Calculated properties

Compound  Symmetry  System  Method  Remark  Result
ZB ZnO containing 25% sodium and 25% scandium (cation basis)  -  stress-free, Zn24Na12Sc12O48 SQS supercell, one configuration  DFT-r2SCAN  not checked against measurements  energy relative to the rock salt phase 197.7 meV per formula unit
non-crystalline Ga-Zn oxide of metal composition Ga:Zn = 1:2  -  Ga atom (bonded to 4 O; 3.21 Å from the defect) at an O vacancy (charge +2; the missing O was bonded to 1 Ga and 2 Zn; nearest metals Zn at 1.9 Å, Ga at 2.2 Å, Zn at 2.6 Å, Ga at 3.2 Å and Ga at 3.9 Å)  LAK on r2SCAN geometries  such values missed their lab check; a learned potential made the glass; includes a lasting rearrangement of the glass  quadrupole interaction constant C_Q of the ⁷¹Ga nucleus -18.0 MHz
m-hafnium(IV) oxide  -  N–vacancy complex (N_O–Vac_O), on O bonded to 4 Hf at 2.20 Å on average and O bonded to 3 Hf at 2.08 Å on average, magnetization 1 μB per cell at charge +2 and 0 μB per cell at charge +1, not the lowest-energy form at charge +2  HISS  one charge is never the lowest (negative U)  offset ΔQ of the potential energy curve minima for charge states +2 and +1 3.75 amu^½ Å; maximum displacement of any atom between the q = +2 and q = +1 geometries 0.16 Å
Si3H8/Mo3Si(110) (Si termination, N(CH3)2 precoverage 3.7 nm⁻²)  -  A = 1.35 nm²  rev-vdW-DF2  the layer rearranges into a higher form than its reference, and a lower one may exist; an adsorbate has partly split; the search may have missed a lower arrangement of the layer  adsorbate net charge from Bader charge analysis -0.59 e; work function change upon adsorption, ΔΦ 0.54 eV; wavenumber of the stiffest harmonic adsorbate mode 2150 cm^-1
non-crystalline In-Ga oxide of metal composition In:Ga = 2:1  -  O atom (bonded to 2 In and 1 Ga at 1.88 to 2.15 Å), sample 5, generated by quenching, no defect introduced  r2SCAN with semicore states  such values missed their lab check; a learned potential made the glass  C_Q(¹⁷O) 4.22 MHz
ZB gallium monoarsenide  -  vacancy–H complex (Vac_As–H_i), total magnetic moment 1 μB for q = -1 and 0 μB for q = -2  DFT-r2SCAN  one charge is never the lowest (negative U); the same atoms are lower as another defect; one vibration describes it poorly; from an extrapolated curve; such barriers missed their lab check, and real ones can be far lower  Marcus activation energy for electron capture by the defect in charge state -1 0.06 eV; E_b (Marcus), hole capture, q = -2 0.03 eV
amorphous phase of Y2O3  -  reaction Y-O + NH3 → Y-NH2 + H-O of one molecule with one Y-O bond, breaking one 2.19 Å bond, chosen for its low saddle-point energy, between an attacked Y with 6 O ligands and a leaving O linking 3 Y at 113° and 124° to the bond  transition-state theory on r2SCAN+rVV10  not checked against measurements; a learned potential made the glass; other bonds change too; the search is unsure in glasses with a metal; the attacked bond doesn't fully break; includes a lasting rearrangement of the glass; no tunnelling or back reaction  reaction rate per bond at 400 °C in equilibrium with a gas reservoir at 1 bar (log10 of the value in s⁻¹) 5.9; reaction rate per bond at 900 °C in equilibrium with a gas reservoir at 1 bar (log10 of the value in s⁻¹) 5.6
amorphous In-Ga-Zn oxide (In:Ga:Zn = 2:1:3)  -  In atom (bonded to 6 O at 2.14 to 2.25 Å), defect-free, quenched sample 5  LAK on r2SCAN geometries  such values missed their lab check, which had only other elements; a learned potential made the glass  C_Q (e²qQ/h) of ¹¹⁵In 113 MHz
wurtzite zinc monoxide  -  Ag–vacancy complex (Ag_Zn–Vac_Zn), charge 0, spin 1/2, about Cs symmetry, nucleus: Zn with 4 O at 1.97 to 1.98 Å, 2.99 Å from the atom with the most spin  DFT-HSE06  the isotropic part lacks core polarization  ⁶⁷Zn A-tensor principal value closest to zero -3.73 MHz; middle ⁶⁷Zn A-tensor principal value (ordered by magnitude) -3.98 MHz; principal component of A(⁶⁷Zn) with the largest absolute value -3.99 MHz
SiO2 over Si3N4  -  N atom (bonded to 3 Si at 1.72 to 1.74 Å; 2.5 Å from the defect's centre; 3.2 Å into the amorphous Si3N4 from the interface) at an N dangling bond (backed by two Si) with Se in place of the N (charge 0; 5.6 Å into the amorphous Si3N4 from the interface) in a stack  r2SCAN ΔSCF on HSE06 geometries  atoms' shifts narrowly missed their lab check; one small model of the interface  ΔE_B(N 1s) relative to the same atom in the defect-free system -0.51 eV
second transition state in the aqueous oxidation of the Ge-Ge bond of GeH2(OH)-GeH3 (a cluster model of germanium) by H2O2 with HCl  -  3 further explicit waters, etchant at 1 mol/L, its parts already together, multistep oxidation; at this point: H transfer  ωB97M-V/SMD//B3LYP-D4  -  Wiberg bond order between the central Ge and the leaving Ge 0.97; IAO charge on the central Ge atom 0.64 e; IAO partial charge of the leaving germanium atom 0.28 e
bare CoSi2(111), ending in a Si-Co-Si trilayer  -  C atom (in C8H21N2Si; bonded to N and 3 C; C-N 1.48 Å, C-C 1.52 to 1.53 Å) of reacted SiH2(NHtBu)2 (split into C8H21N2Si (on Co and Si) and H (on Co and Si)), coverage 0.91 per nm²  RPBE ΔSCF on r2SCAN+rVV10 geometries  not checked against measurements; other products may be lower; the hole is probably overscreened in this small cell; a charge-transfer final state, so the main line may lie higher  core-level C 1s binding-energy shift (relative to C bonded to N and 3 C in gaseous SiH2(NHtBu)2, after adding the adsorbate-free surface's work function) -0.10 eV
diamond-cubic germanium  -  Ni at a substitutional site, neutral point defects, number density 1·10²⁰ cm⁻³  PBEsol (partly with r2SCAN force constants) + T-matrix and Boltzmann transport  the same calculation in r2SCAN missed its lab check; rough, as its electronic state depends on the k-points; the host's gap nearly or wholly closes in this functional; rough, as an atom is too loosely held to be harmonic; the force constants are rough  avg. phonon-defect relaxation rate 1/τ_def (f = 0.5 THz) 19 ns⁻¹; avg. phonon-defect relaxation rate 1/τ_def (f = 1 THz) 60 ns⁻¹; avg. phonon-defect relaxation rate 1/τ_def (f = 1.5 THz) 27 ns⁻¹; avg. phonon-defect relaxation rate 1/τ_def (f = 2 THz) 62 ns⁻¹; avg. phonon-defect relaxation rate 1/τ_def (f = 3 THz) 75 ns⁻¹; avg. phonon-defect relaxation rate 1/τ_def (f = 4 THz) 11 ns⁻¹
α-cristobalite SiO2(101) with 4.9 single silanols per nm²  -  band of the O-C stretch of CH3 bonded to O (one mode per cell) at the reacting site after the step O-HfCl3* + MeOH → O-HfCl2(OMe)* + HCl (earlier: HfCl4 binds at O-H and loses Cl as HCl), 1.6 nm² cell  rev-vdW-DF2  not checked against measurements; the product may have lower forms  infrared intensity I_⊥ (per cell, field perpendicular to the surface plane) 40 km/mol
the aqueous cleavage of the In-P bond of In(OH)2(H2O)-PH2 (a cluster model of InP) by OH⁻  -  1 further explicit water, etchant at 1 mol/L, hydrolysis  LC-ωPBE-D3(BJ)/SMD//B3LYP-D4  this method missed its lab check; includes the metal's uptake of water; the metal may hold too few waters; with so few waters the separated reactants lie too high, so the etchant seems too reactive  ΔG of the reactant complex vs. separated reactants (25 °C) -50.1 kJ mol⁻¹; first transition-state Gibbs energy relative to separated reactants for In–P bond breaking at 25 °C 58.5 kJ mol⁻¹; Gibbs energy of the intermediate with respect to the separated reactants at 25 °C, broken-bond species with no new non-water group on the metal 45.0 kJ mol⁻¹; Gibbs free energy change from the isolated reactants to the second transition state (hydrogen transfer) at 25 °C 45.9 kJ mol⁻¹; product-complex free energy at 25 °C, referenced to the free reactants -27.9 kJ mol⁻¹
amorphous phase of In-Ga-Zn-O with 4:1:1 cation stoichiometry  -  In atom (bonded to 6 O; to 5 O without the defect; 3.92 Å from the defect) at an O vacancy holding one H (charge +1; as H on metal; the missing O was bonded to 4 In; nearest metals In at 2.1 Å, In at 2.2 Å, In at 2.3 Å, In at 2.8 Å and In at 3.8 Å)  HSE06 on r2SCAN geometries  such values missed their lab check, which had only other elements; a learned potential made the glass  C_Q (e²qQ/h) of ¹¹⁵In 224 MHz
2H-MoS2  P63/mmc  vacancy of S, net spin 0 μB at charge 0 and 1 μB at charge -1  DD-r2SCAN  may be a broken-symmetry spin state; such barriers missed their lab check, and real ones can be far lower  Marcus activation energy for electron capture by the defect in charge state 0 0.84 eV; height of the crossing point above the initial-state minimum in the configuration coordinate diagram, hole capture at q = -1 2.26 eV; E_b (Marcus), hole capture, q = -1 1.30 eV
Co  P63/mmc  in tension along [10-11], other stresses relaxed  DFT-PBEsol  -  stored elastic energy at 8.8% elongation 54.4 meV per atom; stored elastic energy at 10% elongation 50.2 meV per atom
bare NiSi(010), in the setting Pnma, whose b is the shortest axis  -  C atom (bonded to 3 H and N; one of 4 alike) of intact adsorbed W(NtBu)2(NMe2)2, coverage 0.44 per nm²  r2SCAN ΔSCF on r2SCAN+rVV10 geometries  its lab check passed, but had no case like this; the thin slab distorts; the surface is metastable, as it has a lower form; partly dissociated, with a bond stretched by over 18%  C 1s BE (vs. E_F, one-point calibration to experiment) 285.51 eV
clean RuAl(110)  -  ordered monolayer of the carboxylic acid C13H10O2 (R-COOH → RCOO* + ½ H2, R = biphenyl-4-yl), coverage 3.99 molecules nm⁻², 2 per surface cell  optB88-vdW on rev-vdW-DF2 geometries  not checked against measurements; r2SCAN+rVV10's magnetism here may be an artefact; noisy by about 0.05 eV  work function of the surface without the monolayer 4.91 eV
vacuum-separated Hf0.5Zr0.5O2 (101) slab containing 8 cation planes and constructed from the non-centrosymmetric orthorhombic structure (space group Pca2_1)  -  polar axis c, Hf and Zr in alternate planes, with 1 × (3 O replaced by 2 N) on each face per 37 Å² cell, faces named by its polarization as cut  r2SCAN+rVV10  not checked against measurements; the film left that phase as it relaxed, and what it became depends on the search  surface excess energy per unit area, averaged over the top and bottom surfaces and referenced to the crystal and free NH3 and H2O at 0 K 4.038 J/m2; total energy referenced to the monoclinic (P21/c) bulk crystal and isolated NH3 and H2O at T = 0 K 1198.2 meV per cation; vacuum level of the positively polarized surface relative to the negatively polarized surface 0.07 eV
non-crystalline Ga-Zn oxide of metal composition Ga:Zn = 1:1  -  Ga atom (bonded to 3 O and 1 H; to 4 O without the defect; 1.80 Å from the defect) at an O vacancy holding two H (charge +2; as one H on metal and a hydroxyl; the missing O was bonded to 2 Ga and 1 Zn; nearest metals Ga at 1.9 Å, Ga at 1.9 Å, Ga at 3.5 Å, Zn at 3.8 Å and Ga at 3.8 Å)  DFT-r2SCAN  such values missed their lab check; a learned potential made the glass; includes a lasting rearrangement of the glass  quadrupole interaction constant C_Q of the ⁷¹Ga nucleus 24.6 MHz; EFG tensor asymmetry 0.56
0.25 ML O(hcp)/Ru(0001)-(2×2)  -  F atom (in F5W; bonded to W; F-W 1.83 Å; one of 2 alike) of the adsorbed product of the step WF6 → WF5* + F*, adsorbed at an areal density of 0.99/nm²  RPBE ΔSCF on r2SCAN+rVV10 geometries  its lab check passed, but had no case like this; the product may have lower forms  F 1s BE (vs. E_F, one-point calibration to experiment) 684.90 eV
titanium(III) nitride (TiN)  Fm-3m, no. 225  (100) cleavage with Zr replacing Ti atoms at the fracture plane, 2.79 Zr/nm² (1 per 4 in-plane primitive cells), charge-neutral cell, cleaved between planes 2.12 Å apart, Ti and N in the outermost layer of both faces  PBEsol on rescaled r2SCAN geometries  not checked against measurements  change in work of separation per Zr solute atom vs. the undoped crystal, without surface relaxation -0.49 eV; maximum traction under rigid separation (estimated at the r2SCAN peak-traction opening) 31.2 GPa; relative change in cohesive strength vs. the pure crystal (estimated at the r2SCAN peak-stress separation) -6.8 %
wurtzite aluminium nitride  -  Ca–Li complex (Ca_Al–Li_Al), charge 0, spin 1/2, about C1 symmetry, nucleus: N with 1 N at 1.39 Å, 2 Al at 1.99 to 2.01 Å, 1 Li at 2.04 Å and 1 Ca at 2.48 Å, with the most spin  PBEsol on HSE06 geometries  the sign means little, as η is near 1  C_Q(¹⁴N) -3.65 MHz
non-crystalline In-Zn oxide of metal composition In:Zn = 1:5  -  In atom (bonded to 5 O; to 6 O without the defect; 2.56 Å from the defect) at an O vacancy holding one H (charge -1; as H on metal; the missing O was bonded to 2 In and 1 Zn; nearest metals In at 1.7 Å, Zn at 1.8 Å, In at 2.6 Å, Zn at 2.8 Å and In at 3.0 Å)  DFT-r2SCAN  such values missed their lab check, which had only other elements; a learned potential made the glass; it may ionize in a larger cell; metals trap two of the electrons, and in HSE06 such forms are almost never as stable as charge +1  C_Q (e²qQ/h) of ¹¹⁵In 251 MHz; EFG tensor asymmetry 0.47
non-crystalline Ga-Zn oxide of metal composition Ga:Zn = 5:1  -  H atom (neighbours Ga at 1.62 Å (which has 3 O), Ga at 1.69 Å (4 O); nearest O at 2.39 and 2.54 Å) at an O vacancy holding one H (charge +1; as H on metal; the missing O was bonded to 3 Ga; nearest metals Ga at 1.6 Å, Ga at 1.9 Å, Ga at 2.3 Å, Ga at 3.2 Å and Ga at 3.6 Å)  LAK on r2SCAN geometries  such values missed their lab check, which had only other elements; a learned potential made the glass; includes a lasting rearrangement of the glass  ²H C_Q 0.088 MHz; EFG tensor asymmetry 0.46
aqueous-phase water attack that breaks the Si-O bond of the Si oxynitride model cluster Si(OH)3-OSi(NH2)3  -  3 additional explicit water molecules, pure water, associative mechanism  LC-ωPBE-D3(BJ)/SMD//B3LYP-D4  this method missed its lab check  ΔG of the reactant complex vs. separated reactants (25 °C) 0.8 kJ mol⁻¹; relative free energy ΔG of the adduct IM1 at 25 °C (separated reactants taken as zero) 56.4 kJ mol⁻¹; relative Gibbs energy of TS2 (2 H transfers, 25 °C, separated reactants = 0) 71.9 kJ mol⁻¹; Gibbs free energy change from the separated reactants to the second intermediate, an adduct, at 25 °C 33.3 kJ mol⁻¹; ΔG(TS3, Si–O cleavage) vs. separated reactants at 25 °C 52.4 kJ mol⁻¹; product-complex free energy at 25 °C, referenced to the free reactants 16.2 kJ mol⁻¹
clean β-Si3N4(0001) surface  -  surface Si atom (bonded to H and 3 N; 0.2 Å below the adsorbate-free surface's top heavy atom) beside reacted H2 (split into H (on N) and H (on Si)), adsorbed at an areal density of 0.67/nm²  r2SCAN on r2SCAN+rVV10 geometries  the surface is metastable, as it has a lower form; other products may be lower  initial-state Bader charge of Si (no core hole) 2.94 e; Bader charge on Si in the core-hole state, including the charge of the hole 2.67 e
short-circuited metal-insulator-metal stack (metal: Cr(001), insulator: wurtzite AlN(0001))  -  thickness 8 cation planes, bcc-Cr strained in plane to the ferroelectric, atomically sharp interfaces, monodomain  r2SCAN+rVV10  the same calculation in HSE06 missed its lab check; sensitive to spin  electron Schottky barrier height with polarization pointing away from the interface 2.35 eV; n-type Schottky barrier with polarisation pointing towards the interface 2.36 eV; p-type Schottky barrier with polarisation pointing away from the interface 2.58 eV; p-type Schottky barrier with polarisation pointing towards the interface 2.57 eV
reaction 3 Ni(s) + SiH(CH3)3(g) → Ni3Si(s) + 1/2 C(s) + 5/2 CH4(g)  -  -  r2SCAN+rVV10//rev-vdW-DF2  not checked against measurements  reaction energy from total electronic energies -2.11 eV; free energy change of the reaction at 200 °C, 1 bar of each gas -2.86 eV; free energy change of the reaction at 300 °C, 1 bar of each gas -3.02 eV; free energy change of the reaction at 400 °C, 1 bar of each gas -3.17 eV
RuCp2 adsorbed on GaN(10-10), with one NH2 on each top Ga and one H on each top N  -  coverage 1.01 per nm², intact  HSE06-D3//r2SCAN+rVV10  not checked against measurements  electronic adsorption energy ΔE_ads, exothermic negative -0.66 eV